{"compound": "am-InGaZnO4", "system": "H atom (neighbours Zn at 1.66 Å (which has 3 O), In at 1.95 Å (4 O); nearest O at 2.75 and 2.78 Å) at an O vacancy holding two H (charge 0; as two H on metals; the missing O was bonded to 3 In and 1 Zn; nearest metals In at 2.1 Å, In at 2.3 Å, Zn at 2.3 Å, In at 2.4 Å and Zn at 2.9 Å)", "method": "LAK on r2SCAN geometries", "remark": "such values missed their lab check, which had only other elements; a learned potential made the glass; includes a lasting rearrangement of the glass", "nuclear quadrupole coupling constant C_Q of ²H [MHz]": 0.049, "η_Q": 0.67}